We ran rVV10 on CuAgN2C2O2 [C2/m] (remark: doubtful: the cell and its end members may not have kept one structure) and found that its enthalpy of mixing ΔH_mix from the Cmcm end members AgNCO and CuNCO is -9.588 meV atom⁻¹.